First-principles data

We ran GGA-PBE on Mn₂OsPt (space group I4/mmm) and found that its mass per unit volume is 15.14 g/cc, its formation energy ΔE_cp relative to the most competing phases is 69 meV per atom, its cohesive energy of the solid is 5.61 eV/atom and its density of states at the Fermi energy is 0.47 per eV per atom.
We ran r²SCAN on tetragonal gamma-lithium aluminum oxide and found that its mass per unit volume is 2.63 g/cc and its formation energy ΔE_cp relative to the most competing phases is 14 meV per atom. Experiment gives it a density of 2.56 g/cm³ (γ, theoretical density).
When KMn₄AsSe₃ (space group I4̄m2) is calculated with r²SCAN, the mass per unit volume is 3.84 g/cc and the cohesive energy of the solid is 3.59 eV/atom.
When Cr3IrO8 (space group Cmmm) is calculated with r²SCAN, the mass per unit volume is 6.74 g/cc, the formation energy ΔE_cp relative to the most competing phases is -2 meV per atom, the cohesive energy of the solid is 5.24 eV/atom and the density of states at the Fermi energy is 0.20 per eV per atom.
When CuVO3 (space group C2/c) is calculated with GGA-PBE, the mass per unit volume is 0.84 g/cc, the formation energy ΔE_cp relative to the most competing phases is 78 meV per atom and the cohesive energy of the solid is 5.32 eV/atom.
We ran r2SCAN+U on Li₂V₂O₅(SO₄) (space group Cm) (spin-paired calculation) and found that its mass per unit volume is 2.50 g/cc.
When Zr2As (space group I4/mmm) is calculated with r²SCAN, the mass per unit volume is 7.22 g/cc, the formation energy ΔE_cp relative to the most competing phases is 43 meV per atom, the cohesive energy of the solid is 5.76 eV/atom and the density of states at the Fermi energy is 0.61 per eV per atom.
We ran GGA-PBE on Gd₂HfO₄Te (space group P4/mmm) and found that its mass per unit volume is 8.74 g/cc, its formation energy ΔE_cp relative to the most competing phases is 105 meV per atom and its cohesive energy of the solid is 6.60 eV/atom.
When NiWN₂ (space group P6₃/mmc) is calculated with r²SCAN, the mass per unit volume is 11.81 g/cc, the cohesive energy of the solid is 5.81 eV/atom and the density of states at the Fermi energy is 0.02 per eV per atom.
When hafnium digermanide (space group Cmcm) is calculated with GGA-PBE, the mass per unit volume is 9.87 g/cc, the formation energy ΔE_cp relative to the most competing phases is -46 meV per atom, the cohesive energy of the solid is 5.09 eV/atom and the density of states at the Fermi energy is 0.28 per eV per atom.
When IrIn (space group P6₃/mmc) is calculated with GGA-PBE, the mass per unit volume is 12.23 g/cc, the formation energy ΔE_cp relative to the most competing phases is 209 meV per atom, the cohesive energy of the solid is 4.73 eV/atom and the density of states at the Fermi energy is 0.80 per eV per atom.
We ran r2SCAN+rVV10 on KIn₄Cl₅ (space group Immm) and found that its mass per unit volume is 3.59 g/cc, its formation energy ΔE_cp relative to the most competing phases is 94 meV per atom and its cohesive energy of the solid is 3.00 eV/atom.
We ran r2SCAN+rVV10 on FeCoPt₂ (space group I4̄m2) and found that its mass per unit volume is 15.53 g/cc, its formation energy ΔE_cp relative to the most competing phases is 88 meV per atom, its cohesive energy of the solid is 5.74 eV/atom and its density of states at the Fermi energy is 0.60 per eV per atom.
When sodium thallide (space group P6₃/mmc) is calculated with r²SCAN, the mass per unit volume is 6.38 g/cc, the formation energy ΔE_cp relative to the most competing phases is 47 meV per atom, the cohesive energy of the solid is 1.70 eV/atom and the density of states at the Fermi energy is 0.17 per eV per atom.
When FeOF (space group P4/mbm) is calculated with r2SCAN+U, the mass per unit volume is 3.64 g/cc and the formation energy ΔE_cp relative to the most competing phases is 172 meV per atom. When FeOF (rutile, P42/mnm) is measured, the density is 4.56 g/cm³ (X-ray density, X-ray cell).
We ran r2SCAN+rVV10 on tungsten(VI) oxide (space group Cmcm) and found that its mass per unit volume is 7.12 g/cc, its cohesive energy of the solid is 6.47 eV/atom and its density of states at the Fermi energy is 0.101 per eV per atom. As measured, WO3 (P21/c) has a density of 7.16 g/cm³ (crystalline, approximate) and a cohesive energy of 2439.8 kJ/mol (enthalpy of atomisation at 298.15 K).
We ran r²SCAN on CsMn₂F₆ (space group Fd3̄m) and found that its mass per unit volume is 4.02 g/cc, its formation energy ΔE_cp relative to the most competing phases is -25 meV per atom, its cohesive energy of the solid is 4.37 eV/atom and its density of states at the Fermi energy is 0.19 per eV per atom.
When Ba3Ho2O6 (space group Cmcm) is calculated with HSE, the mass per unit volume is 6.85 g/cc and the formation energy ΔE_cp relative to the most competing phases is 35 meV per atom.
When Rb₄OBr₂ (space group I4/mmm) is calculated with r2SCAN+rVV10, the mass per unit volume is 3.47 g/cc, the formation energy ΔE_cp relative to the most competing phases is 17 meV per atom and the cohesive energy of the solid is 2.92 eV/atom.
When EuPt2H6 (space group P4/mmm) is calculated with r²SCAN, the mass per unit volume is 9.57 g/cc, the cohesive energy of the solid is 3.44 eV/atom and the density of states at the Fermi energy is 0.27 per eV per atom.
When Sr₂CoO₄ (space group P2₁) is calculated with r2SCAN+U, the mass per unit volume is 4.52 g/cc and the formation energy ΔE_cp relative to the most competing phases is 57 meV per atom.
When Tl₂Mg₂Pt₃Se₆ (space group R3̄m) is calculated with r2SCAN+rVV10, the mass per unit volume is 8.37 g/cc, the formation energy ΔE_cp relative to the most competing phases is -4 meV per atom and the cohesive energy of the solid is 4.08 eV/atom.
When NH4(HF)2F (space group Imm2) is calculated with r²SCAN, the mass per unit volume is 1.50 g/cc, the formation energy ΔE_cp relative to the most competing phases is 22 meV per atom and the cohesive energy of the solid is 3.39 eV/atom.
We ran r2SCAN+U on RbRa₃Co₄O₁₂ (space group Pmm2) and found that its mass per unit volume is 7.02 g/cc, its formation energy ΔE_cp relative to the most competing phases is 39 meV per atom and its density of states at the Fermi energy is 0.19 per eV per atom.